Calculated properties

r2SCAN meta-GGA predicts that cubic Eu2FeH6 (#225) has a volume of 10.7 Å³ per atom.